Simulation summary

| compound | case | method | remark | result |
|---|---|---|---|---|
| gallium zinc oxide (amorphous, 1 Ga per 5 Zn) | O atom (bonded to 4 Zn; 2.83 Å from the defect) at an O vacancy (charge +2; the missing O was bonded to 4 Zn; nearest metals Zn at 2.1 Å, Zn at 2.4 Å, Zn at 2.5 Å, Zn at 2.5 Å and Zn at 3.0 Å) | r2SCAN | not checked against measurements; a learned potential made the glass; without the cell's charged background, about 0.2 eV higher per unit of positive charge; with the core hole its sign may differ | initial-state O 1s binding-energy shift (relative to its element's mean in the defect-free film) 0.51 eV; initial-state O 1s binding-energy shift (relative to the same atom without the defect) 0.15 eV |
| amorphous In-Zn oxide (In:Zn = 1:2) | O atom (neighbours Zn at 1.94 Å (which has 4 O), Zn at 2.05 Å (5 O), In at 2.18 Å (5 O), In at 2.24 Å (6 O)), defect-free, quenched sample 5 | r2SCAN | not checked against measurements; a learned potential made the glass | initial-state O 1s binding-energy shift (relative to its element's mean in the defect-free film) -0.08 eV |
| amorphous In-Zn oxide (In:Zn = 1:3) | O atom (bonded to 3 In and 1 Zn; 3.50 Å from the defect) at an O vacancy with one H 2.4 Å away (charge -1; as H on metal; the missing O was bonded to 1 In and 3 Zn; the metals nearest to the vacant site are In at 1.7 Å, Zn at 1.8 Å, Zn at 2.0 Å, Zn at 2.3 Å and In at 3.3 Å) | r2SCAN | not checked against measurements; a learned potential made the glass; it may ionize in a larger cell; metals trap two of the electrons, and in HSE06 such forms are almost never as stable as charge +1; without the cell's charged background, about 0.2 eV higher per unit of positive charge; with the core hole its sign may differ | initial-state O 1s binding-energy shift (relative to its element's mean in the defect-free film) -0.05 eV; initial-state O 1s binding-energy shift (relative to the same atom without the defect) 0.02 eV |
| amorphous In-Zn oxide (In:Zn = 1:1) | O atom (bonded to 2 In and 2 Zn; 2.85 Å from the defect) at an O vacancy with one H 4.6 Å away (charge -1; as H on metal; the missing O was bonded to 3 In and 1 Zn; the metals nearest to the vacant site are In at 1.7 Å, In at 2.3 Å, In at 2.5 Å, In at 2.5 Å and Zn at 3.5 Å) | r2SCAN | not checked against measurements; a learned potential made the glass; it may ionize in a larger cell; metals trap two of the electrons, and in HSE06 such forms are almost never as stable as charge +1; without the cell's charged background, about 0.2 eV higher per unit of positive charge; with the core hole its sign may differ | initial-state O 1s binding-energy shift (relative to its element's mean in the defect-free film) 0.00 eV; initial-state O 1s binding-energy shift (relative to the same atom without the defect) 0.15 eV |
| In-Ga-Zn oxide (amorphous, 5:1:6 metal atomic ratio) | O atom (neighbours Zn at 1.91 Å (which has 4 O), Zn at 1.97 Å (5 O), Zn at 2.05 Å (5 O), In at 2.06 Å (5 O)), undefected host, quenched structure no. 5 | r2SCAN | not checked against measurements; a learned potential made the glass | initial-state O 1s binding-energy shift (relative to its element's mean in the defect-free film) 0.05 eV |
| low-density amorphous structure of InGaZnO₄ at 5.24 grams per cubic centimetre | O atom (bonded to 1 Ga and 2 Zn; 2.70 Å from the defect) at an O vacancy (charge +2; the missing O was bonded to 1 In and 2 Ga; nearest metals Ga at 2.0 Å, In at 2.6 Å, Zn at 2.8 Å, Ga at 2.8 Å and Ga at 3.2 Å) | r2SCAN | not checked against measurements; a learned potential made the glass; includes a lasting rearrangement of the glass; without the cell's charged background, about 0.2 eV higher per unit of positive charge; with the core hole its sign may differ | initial-state O 1s binding-energy shift (relative to its element's mean in the defect-free film) -0.26 eV; initial-state O 1s binding-energy shift (relative to the same atom without the defect) 0.15 eV |
| amorphous Ga-Zn oxide (Ga:Zn = 1:2) | O atom (bonded to 1 Ga and 2 Zn; 2.74 Å from the defect) at an O vacancy (charge +2; the missing O was bonded to 1 Ga and 2 Zn; nearest metals Zn at 2.4 Å, Ga at 2.4 Å, Zn at 3.0 Å, Zn at 3.2 Å and Zn at 3.5 Å) | r2SCAN | not checked against measurements; a learned potential made the glass; without the cell's charged background, about 0.2 eV higher per unit of positive charge; with the core hole its sign may differ | initial-state O 1s binding-energy shift (relative to its element's mean in the defect-free film) 0.12 eV; initial-state O 1s binding-energy shift (relative to the same atom without the defect) 0.61 eV |
| amorphous Ga₂O₃ | O atom (neighbours Ga at 1.79 Å (which has 4 O), Ga at 1.82 Å (5 O)), undefected host, quenched structure no. 6 | r2SCAN | not checked against measurements; a learned potential made the glass | initial-state O 1s binding-energy shift (relative to its element's mean in the defect-free film) -0.75 eV |
| indium gallium oxide (amorphous, 2 In per 1 Ga) | O atom (neighbours Ga at 1.88 Å (which has 5 O), In at 2.07 Å (5 O), In at 2.22 Å (6 O); 3.53 Å from the defect) at an O vacancy (charge +2; the missing O was bonded to 2 In and 1 Ga; nearest metals Ga at 2.6 Å, In at 2.6 Å, In at 2.8 Å, In at 3.2 Å and In at 3.4 Å) | r2SCAN | not checked against measurements; a learned potential made the glass; includes a lasting rearrangement of the glass; without the cell's charged background, about 0.2 eV higher per unit of positive charge; with the core hole its sign may differ | initial-state O 1s binding-energy shift (relative to its element's mean in the defect-free film) -0.13 eV; initial-state O 1s binding-energy shift (relative to the same atom without the defect) -0.43 eV |
| indium zinc oxide (amorphous, 2 In per 1 Zn) | O atom (bonded to 3 In and 1 Zn; to 2 In and 1 Zn without the defect; 3.54 Å from the defect) at interstitial H (charge +1; as a hydroxyl; nearest metals Zn at 2.3 Å, Zn at 2.4 Å, In at 2.7 Å, Zn at 2.9 Å and In at 2.9 Å) | r2SCAN | not checked against measurements; a learned potential made the glass; without the cell's charged background, about 0.2 eV higher per unit of positive charge; with the core hole its sign may differ | initial-state O 1s binding-energy shift (relative to its element's mean in the defect-free film) 0.50 eV; initial-state O 1s binding-energy shift (relative to the same atom without the defect) -0.10 eV |
| indium zinc oxide (amorphous, 5 In per 1 Zn) | O atom (bonded to 4 In; 2.71 Å from the defect) at interstitial H (charge -1; as a hydroxyl; nearest metals In at 2.4 Å, In at 2.7 Å, In at 2.8 Å, In at 2.8 Å and Zn at 3.2 Å) | r2SCAN | not checked against measurements; a learned potential made the glass; it may ionize in a larger cell; metals trap two of the electrons, and in HSE06 such forms are almost never as stable as charge +1; includes a lasting rearrangement of the glass; without the cell's charged background, about 0.2 eV higher per unit of positive charge; with the core hole its sign may differ | initial-state O 1s binding-energy shift (relative to its element's mean in the defect-free film) 0.27 eV; initial-state O 1s binding-energy shift (relative to the same atom without the defect) -0.01 eV |
| amorphous In-Ga-Zn oxide (In:Ga:Zn = 2:1:3) | O atom (bonded to 1 In and 2 Ga; 2.95 Å from the defect) at an O vacancy (charge 0; the missing O was bonded to 1 In and 3 Zn; nearest metals In at 1.4 Å, Zn at 1.9 Å, Zn at 2.0 Å, Zn at 2.2 Å and Zn at 3.2 Å) | r2SCAN | not checked against measurements; a learned potential made the glass; with the core hole its sign may differ | initial-state O 1s binding-energy shift (relative to its element's mean in the defect-free film) 0.07 eV; initial-state O 1s binding-energy shift (relative to the same atom without the defect) -0.20 eV |